At the r²SCAN level, Nb3VB4 (Pc) shows a mean distance from V to its 7 nearest neighbours of 2.377 Å and a mean distance from Nb to its 7 nearest neighbours of 2.403 Å.